First-principles data

N on O's site in amorphous InGaZnO4 (cooled at 270 K/ps), at an O site originally bonded to Zn at 1.89 Å, Zn at 1.95 Å, Zn at 2.10 Å, In at 2.17 Å, Fermi level at the conduction band minimum, against ½N2 and ½O2 / HISS (remark: a learned potential made the glass; not checked against measurements, and a related check on crystals missed; one site in one model) / formation energy (charge +1) 5.90 eV / formation energy (charge -1) 3.15 eV
interstitial Na in a-SiCN:H with 21 at.% H, charge state +1, E_F at midgap, averaged over the lowest-energy site of each cell / DD-PBE0 on r²SCAN geometries (remark: not checked against measurements; the glass is a bond-switching model; the guest binds to a flaw of the glass in some cells; the glass settled further in some cells) / solution energy (against a free Na atom) -1.68 eV
gas-phase dissociation RhCp(NCMe)⁻ → Rh(NCMe) + Cp⁻, NCMe: acetonitrile / ωB97M-V//ωB97X-D3(BJ) (remark: not checked against measurements; spin-contaminated) / dissociation energy at 0 K 1.54 eV
non-crystalline SiO2 with 4.1 surface OH per nm², reaction OH* + MeSO3H → O3SMe* + H2O (surface group's replacement), slab model with a 1.45 nm² lateral cell / r²SCAN+rVV10 (remark: not checked against measurements; one patch of a glass that a learned potential made) / activation barrier (from the adsorbed state) 0.87 eV / transition-state energy (relative to the separated reactants) -0.26 eV / reverse barrier (from the adsorbed products) 0.71 eV
gaseous SnOBr2, name: dibromooxotin / ωB97M-V without VV10//ωB97X-D3(BJ) / dipole moment 3.09 D
gas-phase reaction Zn(iPr)Cl → ZnHCl + propene / PBE0-D3(BJ) / magnitude of the transition state's imaginary frequency 899 cm-1 / C-H distance in the transition state (breaking bond) 1.652 Å / Zn-C distance in the transition state (breaking bond) 2.061 Å / Zn-H distance in the transition state (forming bond) 1.671 Å
gaseous AgCp⁺, doublet, cation of: (cyclopentadienyl)silver / ωB97X-D3(BJ) / Hirshfeld charge on the Ag atom 0.68 e / Hirshfeld charge on the cyclopentadienyl ligand 0.32 e / Hirshfeld spin population on the Ag atom 0.06 / Hirshfeld spin population on the cyclopentadienyl ligand 0.95
O vacancy–Cl complex near the amorphous Al2O3/bixbyite In2O3(001) interface, 1.9 Å deep in a-Al2O3, measured from interface 1 / HISS (remark: one site in one model; includes a wider rearrangement of the stack; a lower structure may be missing; not checked against measurements) / passivation reaction energy (negative if exothermic) exchanging atoms with Cl2 molecules (Fermi level at mid-gap of bixbyite In2O3) 0.88 eV / passivation reaction energy (negative if exothermic) from HCl, releasing 1/2 H2 (Fermi level at mid-gap of bixbyite In2O3) 1.90 eV
bare W(110) surface, ordered monolayer of the sulfonic acid C6H6O3S (R-SO3H → RSO3* + ½ H2, R = phenyl), 4.72 molecules per square nanometre, with 2 in the computational cell / r²SCAN+rVV10 on rev-vdW-DF2 geometries (remark: this kind of calculation missed its lab check; such changes were mostly too negative) / change in work function on coating -3.45 eV
monoclinic hafnium dioxide, W at the Hf position, charge +2, atom: O with 1 W at 1.87 Å and 2 Hf at 2.20 to 2.26 Å, 1.9 Å from the defect / r²SCAN ΔSCF (remark: such values missed their lab check) / core-level O 1s binding-energy shift (relative to the same site in the perfect crystal) 1.36 eV / core-level O 1s binding-energy shift (relative to the mean over O's sites in the perfect crystal) 1.11 eV / initial-state part of the O 1s shift (relative to the same site in the perfect crystal) 1.76 eV / final-state (screening) part of the O 1s shift (relative to the same site in the perfect crystal) -0.40 eV
adsorbed SiH3N(CH3)2 on Co/Si-terminated CoSi(100) / detailed balance with unit sticking on r²SCAN+rVV10//rev-vdW-DF2 (remark: the same calculation in rev-vdW-DF2 missed its lab check on binding energies; some starts fell apart, so it may be short-lived; the slab's lower magnetic state isn't used) / log10 of the desorption rate constant in s⁻¹ (200 °C) -5.9 / log10 of the desorption rate constant in s⁻¹ (300 °C) -1.7 / log10 of the desorption rate constant in s⁻¹ (400 °C) 1.3
gas-phase reaction Ru(allyl)2(cod) → Ru(allyl)(cod) + allyl, cod: 1,5-cyclooctadiene / a collision-limit estimate on PBE0-D3(BJ) (remark: not checked against measurements) / log10 of an upper bound on the high-pressure rate constant in s⁻¹ (200 °C) -3.5 / log10 of an upper bound on the high-pressure rate constant in s⁻¹ (300 °C) 0.9 / log10 of an upper bound on the high-pressure rate constant in s⁻¹ (400 °C) 3.9
GaCl⁻ formation through loss of neutral NH2 in DEA to gaseous GaCl(NH2) / PBE0-D3(BJ)//ωB97X-D3(BJ) (remark: not checked against measurements) / thermochemical threshold energy at 0 K 1.09 eV
amorphous In-Ga-Zn oxide (In:Ga:Zn = 1:3:2), O atom (bonded to 2 Ga and 1 Zn; 2.73 Å from the defect) at an O vacancy holding two H (charge 0; as two H on metals; the missing O was bonded to 2 Ga and 1 Zn; nearest metals Ga at 1.7 Å, Zn at 2.0 Å, Ga at 2.0 Å, Ga at 3.1 Å and In at 3.4 Å) / HSE06 on r²SCAN geometries (remark: such values missed their lab check; a learned potential made the glass) / quadrupole coupling C_Q of ¹⁷O 4.90 MHz
bare Cu(111) surface, ordered monolayer of the thiol C11H22S (R-SH → RS* + ½ H2, R = undec-10-enyl), 4.55 molecules per square nanometre, with 1 in the computational cell / BEEF-vdW on rev-vdW-DF2 geometries (remark: not checked against measurements) / work function of the uncoated surface 4.98 eV
gas-phase ion-pair formation e⁻ + EtOH → CH2CH2OH⁺ (rearranged) + H⁻ + e⁻, parent molecule: ethanol / CCSD(T)//ωB97X-D3(BJ) (remark: not checked against measurements) / thermochemical threshold energy at 0 K 10.02 eV
the gas-phase dissociation ZnH(iPr) → Zn(iPr) + H / B2GP-PLYP-D3(BJ)//ωB97X-D3(BJ) (remark: not checked against measurements) / bond dissociation energy at 0 K 3.14 eV
gaseous BaI, name: barium monoiodide / r²SCAN-D4//ωB97X-D3(BJ) (remark: not checked against measurements; the neutral has a lower form) / vertical ionization energy 4.88 eV / adiabatic electron affinity 0.92 eV
H-covered InP(001)-2×2, reaction InCH3(g) + H* → InH(CH3)* (insertion in a surface bond) at a surface P atom, one H per dimer, 1.39 nm² cell / r²SCAN+rVV10 (remark: not checked against measurements) / adsorption energy before reaction (negative if bound) -0.88 eV / reaction energy (from the separated reactants to the product) -1.32 eV
free-standing (101) slab of tetragonal (P42/nmc) Hf0.5Zr0.5O2 with 6 cation layers, indexed on a 3.6 × 3.6 × 5.2 Å cell, Hf and Zr in alternate planes, bare, doped with 1 Sr for Hf and 1 O vacancy per 45 Å² cell, dopants in the second cation layer / r²SCAN on r²SCAN+rVV10 geometries (remark: the same calculation in r2SCAN+rVV10 missed its lab check; the doped film is only metastable; the doped film is only metastable with the dopants in the middle) / segregation energy from the film's middle (negative if favorable) -2.184 eV per Sr
RuCp2 adsorbed on a free monolayer of MoS2, coverage 0.72 per nm², intact / r²SCAN+rVV10 / deformation energy of the surface 0.00 eV / deformation energy of the adsorbate 0.00 eV / interaction energy of the deformed adsorbate and surface -0.47 eV / nonlocal dispersion term of the adsorption energy -0.36 eV
PO* + * → O* + P* on Co(0001), with * a surface site / rev-vdW-DF2 / O-P distance in the transition state (breaking bond) 1.96 Å / magnitude of the transition state's imaginary frequency (rigid slab) 259 cm-1 / net Bader charge on the adsorbate in the transition state -0.75 e / zero-point correction to the forward barrier -0.04 eV
a 4-atom Pt cluster on bare wurtzite ZnO(10-10), unreacted with the surface / DFT (PBEsol) (remark: the same calculation in r2SCAN+rVV10 missed its lab check; rests on an intact structure that is metastable against reacting with the surface; the flat form isn't level) / energy of the heaped or upright form less the flat-lying form -0.03 eV
N-doped 4H-SiC (P6₃mc, 1.56% of Si sites substituted, 7.6×10²⁰ cm⁻³), periodic array of neutral dopants, site beside 4 C (quasi-cubic), at the undoped r2SCAN lattice, third-lowest competing form, site symmetry 3m / r2SCAN meta-GGA (remark: not checked against measurements) / energy relative to the preferred form with site symmetry m 0.45 eV / mean nearest-neighbor distance of N 1.770 Å / shortest nearest-neighbor distance of N 1.716 Å / longest nearest-neighbor distance of N 1.788 Å / displacement of N from the lattice site 0.03 Å / magnetic moment per dopant 0.70 μB
amorphous W2N with one W atom replaced by Bi, average over sites / PBEsol on r²SCAN geometries (remark: not checked against measurements; a learned potential made the glass; sites were chosen for an easy hop of the host's atom) / binding energy to a neighbouring W vacancy (positive if they attract) 1.01 eV
tetragonal zirconium oxide, Ir at the Zr position / r²SCAN with HSE06 band edges (remark: spin-orbit coupling matters here, and is left out; less sure for a partly filled d or f shell; the host's gap may be too narrow) / transition level above valence band (0/-1) 3.44 eV / transition level below conduction band (0/-1) 2.27 eV / transition level above valence band (-1/-3) 3.67 eV / transition level below conduction band (-1/-3) 2.04 eV
O vacancy binding two H atoms in amorphous In-Zn-O (In:Zn = 1:5) / HSE06 hybrid DFT (remark: a learned potential made the glass; not checked against measurements; in r2SCAN it would probably ionise first at some sites) / standard deviation over sites of the lowest single-hop barrier (charge 0, H moves among the metals) 0.22 eV
α-PbO2-type TiO2 with 1 Pb for Ti and 1 O vacancy in 16 formula units, lowest arrangement found, stress-free / DFT-LDA (remark: the same calculation in r2SCAN+rVV10 missed its lab check; the rutile cell is partly reconstructed; the rutile cell can't hold a distortion that may lower it; the α-PbO2-type cell is partly reconstructed; these methods wrongly put other TiO2 phases below rutile; the α-PbO2-type cell's phonons weren't tested) / energy relative to the rutile phase -61.4 meV per formula unit
coherent epitaxial Re film on Au(111) / r²SCAN+rVV10 (remark: this method missed its lab check on wetting) / energy per atom to add monolayer 1 from the unstrained bulk metal (negative if it wets) 2.16 eV / energy per atom to add monolayer 2 from the unstrained bulk metal -0.81 eV / energy per atom to add monolayer 3 from the unstrained bulk metal 0.52 eV / change in surface energy from the first monolayer, against the bulk metal 4.75 J/m² / binding energy per atom of the first monolayer against free atoms (positive if bound) 5.80 eV / energy per atom to bury the first monolayer under the substrate's top layer -0.67 eV
amorphous In-Ga-Zn-O (In:Ga:Zn = 3:1:2), O atom (bonded to 2 In and 2 Zn at 1.94 to 2.18 Å), no defects, quench #1 / r²SCAN with semicore states (remark: such values missed their lab check; a learned potential made the glass) / quadrupole coupling C_Q of ¹⁷O 2.12 MHz
RuCp2 adsorbed on Al-terminated RuAl(100) precovered with 22.3 Ru per nm², slab area 1.61 × 10⁻¹⁴ cm² per cell / optB88-vdW//rev-vdW-DF2 (remark: the same calculation in rev-vdW-DF2 missed its lab check on clean surfaces; it may split as it lands; the search may have missed a lower arrangement of the layer) / adsorption energy (negative if bound) -5.63 eV
an adlayer of AlF on Rh(211), 1.07 nm² cell / rev-vdW-DF2 (remark: lies above a mixture of thinner and denser layers in rev-vdW-DF2) / work function (3.7 per nm²) 5.57 eV / mean Bader charge per adsorbate (3.7 per nm²) 1.11 e / work function (6.6 per nm²) 5.71 eV / mean Bader charge per adsorbate (6.6 per nm²) 1.18 e / work function (7.5 per nm²) 6.05 eV / mean Bader charge per adsorbate (7.5 per nm²) 1.19 e